transition-state theory on HSE06-D3(BJ)//r2SCAN+rVV10 run on amorphous SiO2 with 4.1 OH per nm², reaction [C4H7O2]* + MoCl5 → Cl* + [C4H7O2]MoCl4 at a full inhibitor layer of butanoic acid (bound by nPrCOOH + OH* → C4H7O2* + H2O; 3.4 per nm²), 1.45 nm² cell, gas at 10 Pa (remark: not checked against measurements; one patch of a glass that a learned potential made; the separated products may be too high; the slab has a lower form; with estimated vibrations) finished: Arrhenius activation energy for product desorption into the gas phase at 400 °C = 1.07 eV, log10 of the desorption rate constant of the gaseous product in s⁻¹ at 400 °C = 11.3